PBEsol ΔSCF on r²SCAN geometries gives the La_Ca–H_i complex in α-CaF2 (charge 0, atom: F with 3 Ca at 2.26 to 2.39 Å and 1 La at 2.40 Å, 2.4 Å from the defect) (remark: such values missed their lab check, which had only other elements) a F 1s core-level binding energy shift from the defect-free crystal of 0.24 eV.

r²SCAN gives Al_Si at the 60° perfect dislocation in cubic Si [Fd-3m, #227] (Burgers vector 1/2⟨110⟩, line along ⟨110⟩, glide plane (111), core structure: glide set, with a 5/7 ring and its core atoms paired along the line, one defect per 15.4 Å of line) (remark: this method missed its lab check; the clean dislocation would itself be charged) an E_b to the dislocation (q = -1, E_b > 0 attractive) of 0.80 eV.

PBEsol + non-self-consistent spin-orbit coupling on rescaled r²SCAN geometries gives an unsupported (01-12) film with a thickness of 0.21 nm, made of trigonal Al3Pt2 [P-3m1, #164] (3 atomic layers thick, [2-1-10] transport direction, T = 300 K) (remark: not checked against measurements; very sensitive to the Fermi level) a ballistic conductance normalised to width of 1.72 G₀/nm, a ballistic conductance per unit cross-sectional area of 0.631 ×10¹⁵ S/m², a bulk-normalized ballistic conductance per area of 1.32 and a σ/σ_bulk (same constant τ) of 1.68.

r²SCAN predicts that the B_Al–C_N complex in AlN (charge -1, Cs symmetry, local vibrational mode: the only one, shared by the defect's B and C) (remark: may lie within the host's longitudinal optical band) has a harmonic frequency of 928 cm⁻¹, a harmonic LVM frequency (defect carbon as ¹³C instead of ¹²C) of 915 cm⁻¹ and a harmonic LVM frequency for ¹⁰B instead of ¹¹B at the defect B site of 945 cm⁻¹.

r²SCAN+rVV10//rev-vdW-DF2 predicts that TaI5 adsorbed on Al-terminated Al3Ta(110) precovered with 7.2 CH3 per nm² (1.4 nm² cell) (remark: the same calculation in rev-vdW-DF2 missed its lab check on clean surfaces; the layer has a lower arrangement that the search missed) has a binding energy to the surface (negative if bound) of -0.71 eV.

RPBE on r²SCAN geometries gives Nb on Ta's site in amorphous Ir45Ta55 (mean over sites) (remark: not checked against measurements; a learned potential made the glass; only 2 sites gave a value) a substitutional formation energy referenced to bulk Nb and bulk Ta of 0.11 eV.

HSE06 gives N on O's site next to N on O's site in Si2N2O [Cmc21] (charge +1, spin 1/2, about Cs symmetry, nucleus: N with 3 Si at 1.71 to 1.74 Å, 3.66 Å from the atom with the most spin, mean of 2 alike) a p contribution to the site's PAW-sphere spin magnetisation of 0.007 electrons.

r²SCAN+rVV10 predicts that the reaction La-O + CH3OH → La-OCH3 + H-O of one molecule with one La-O bond in LaAlO3 (amorphous) (for one 2.45 Å bond chosen for a low-energy transition state, attacked La bonded to 7 O, leaving O bonded to 1 Al and 2 La at 96° and 122° to that bond) (remark: a learned potential made the glass) has a theoretical band gap E_g at Γ of the pristine host (no molecule present) of 4.14 eV.

PBEsol on HSE06 geometries gives the Mn_Ga–S_N complex in GaN (charge 0, spin 5/2, about Cs symmetry, nucleus: Ga with 4 N at 1.91 to 1.96 Å, 3.22 Å from the atom with the most spin, mean of 2 alike) a ⁶⁹Ga quadrupolar coupling constant C_Q of -9.10 MHz and a site spin magnetisation (Voronoi-cell integration) of 0.012 electrons.

r²SCAN gives an O atom (bonded to 3 Ga; 3.90 Å from the defect) at interstitial H (charge -1; as a hydroxyl; nearest metals Ga at 2.4 Å, Ga at 2.4 Å, Ga at 2.7 Å, Zn at 2.8 Å and Ga at 3.1 Å) in amorphous oxide of Ga and Zn in the atomic ratio 2:1 (remark: such values missed their lab check; a learned potential made the glass; metals trap two of the electrons; includes a lasting rearrangement of the glass) a ¹⁷O NMR quadrupolar coupling parameter C_Q of 5.42 MHz and an asymmetry η_Q of the quadrupole coupling tensor of 0.13.

r²SCAN predicts that Si on La's site next to a vacancy of O in hexagonal La2O3 [P-3m1] (charge +3, on the O site with 6 La at 2.73 Å and the O site with 4 La at 2.37 to 2.45 Å, atom: Si with 4 O at 1.66 to 1.68 Å, part of the defect) has a net Bader charge on Si in the ground state of 3.15 e.

HSE06 gives the Fe_Ga–Zr_Ga complex in β-Ga2O3 [C2/m, #12] (charge +1, spin 5/2, on the Ga site with 6 O at a mean 2.00 Å and the Ga site with 6 O at a mean 2.00 Å, about C1 symmetry, nucleus: Zr with 6 O at 2.01 to 2.17 Å, part of the defect, 3.13 Å from the atom with the most spin) (remark: hardly checked against measurements for such a metal; the isotropic part lacks core polarization) a b(⁹¹Zr) (axial hf coupling, A∥ = a + 2b) of -0.22 MHz.